First-principles data

We ran MACE-MPA-0 (machine-learned potential) on Ni5Sn (100) in Cmmm (5.5 Å film) and found that its surface formation energy is 1.99 J/m².
When Nb4SiZn (101) in P4/mcc (3.9 Å film) is calculated with r²SCAN+SOC (remark: doubtful: it includes the strain energy of another functional's geometry), the surface formation energy is 2.24 J/m².
We ran GAM on GaInNSb (100) in Pmn2_1 (11.5 Å film) (remark: doubtful: it includes the strain energy of another functional's geometry) and found that its surface formation energy is 0.05 J/m².
When InNbTi2 (110) in P4/mmm (9.4 Å film) is calculated with WC (remark: doubtful: it includes the strain energy of another functional's geometry), the surface formation energy is 1.88 J/m².
We ran DFT (PBEsol) on Al2C2CrNb3 (11-20) in P3m1 (6.1 Å film) and found that its surface formation energy is 2.82 J/m².
When AsBiK6 (11-20) in P-6m2 (14.9 Å film) is calculated with WC (remark: doubtful: it includes the strain energy of another functional's geometry), the surface formation energy is 0.32 J/m².
We ran hybrid DFT (HSE06) on NiS8Zr4 (100) in C2/m (8.4 Å film) (remark: doubtful: it includes the strain energy of another functional's geometry) and found that its surface formation energy is 1.42 J/m².
We ran DFT (r2SCAN) on AgCs3K2Sb2 (10-10) in R-3m (8.9 Å film) and found that its surface formation energy is 0.37 J/m².
When the (10-10) surface of LaNi3Si2 in P63/mmc (3.4 Å film) is calculated with DFT (r2SCAN), the surface formation energy is 1.96 J/m².
When the (110) surface of Cu8Ge in I4/mmm (10.7 Å film) is calculated with DFT-LDA (remark: doubtful: it includes the strain energy of another functional's geometry), the surface formation energy is 1.97 J/m².
We ran WC on AuIn4PdSr2 (010) in Amm2 (11.4 Å film) (remark: doubtful: it includes the strain energy of another functional's geometry) and found that its surface formation energy is 0.91 J/m².
When AgCoLa2 (010) in P2_1/m (6.7 Å film) is calculated with hybrid DFT (HSE06) (remark: doubtful: it includes the strain energy of another functional's geometry), the surface formation energy is 0.58 J/m².
When Cu2ScSi (001) in Cmcm (12.6 Å film) is calculated with DFT (PBEsol), the surface formation energy is 1.95 J/m².
When the (10-11) surface of SrZn2 in P6/mmm (14.2 Å film) is calculated with r²SCAN+SOC (remark: doubtful: it includes the strain energy of another functional's geometry), the surface formation energy is 0.66 J/m².
We ran optB88-vdW on GaPd2Sc (10-10) in P6_3/mmc (11.1 Å film) (remark: doubtful: it includes the strain energy of another functional's geometry) and found that its surface formation energy is 1.75 J/m².
When elpasolite CrF6NaRb2 (110) (11.9 Å film) is calculated with DFT (PBEsol), the surface formation energy is 0.46 J/m².
We ran HISS on GaMg4Sn5 (101) in P4/mmm (9.9 Å film) (remark: doubtful: it includes the strain energy of another functional's geometry) and found that its surface formation energy is 0.54 J/m².
When the (100) surface of SrRh2As2 in I4/mmm (4.0 Å film) is calculated with r²SCAN+SOC (remark: doubtful: it includes the strain energy of another functional's geometry), the surface formation energy is 1.02 J/m².
We ran rev-vdW-DF2 on Ba4BrSbTe2 (100) in I4/mmm (6.9 Å film) (remark: doubtful: it includes the strain energy of another functional's geometry) and found that its surface formation energy is 0.36 J/m².
When Co2Nb2Rh (100) in P4/mbm (6.7 Å film) is calculated with BEEF-vdW (remark: doubtful: it includes the strain energy of another functional's geometry), the surface formation energy is 2.66 J/m².
We ran DFT (r2SCAN) on ordered In0.5Ga0.5Te (101) in I4/mcm (13.0 Å film) (remark: doubtful: it includes the strain energy of another functional's geometry) and found that its surface formation energy is 0.34 J/m².
When Al3Pd2PtZr3 (10-10) in P-62m (6.0 Å film) is calculated with DFT (r2SCAN), the surface formation energy is 2.00 J/m².
We ran DFT-LDA on AgBaGa3 (100) in I4mm (6.7 Å film) (remark: doubtful: it includes the strain energy of another functional's geometry) and found that its surface formation energy is 0.97 J/m².
We ran vdW-DF3-opt2 on ordered Sn0.4Ge0.6Te (010) in Cm (8.5 Å film) (remark: doubtful: it includes the strain energy of another functional's geometry) and found that its surface formation energy is 0.39 J/m².